Calculated properties

tetragonal FeGa(101) (#123) by PET-MAD, on structures that it relaxed and DFT didn't (remark: on (101), next to Fe) => energy of H2's fragments side by side by a learned potential, which relaxed the structures -1.14 eV